Q: What does HSE06 on r2SCAN geometries give for an O atom (bonded to 1 In, 1 Ga and 1 Zn; 3.60 Å from the defect) at an O vacancy holding one H (charge +1; as H on metal; the missing O was bonded to 2 In and 1 Zn; nearest metals In at 2.1 Å, Zn at 2.5 Å, In at 2.6 Å, Zn at 2.9 Å and Zn at 3.7 Å) in a-InGaZnO4 (low density, 4.75 g/cc) (remark: such values missed their lab check; a learned potential made the glass)?
A: The nuclear quadrupole coupling constant C_Q of ¹⁷O is 6.05 MHz.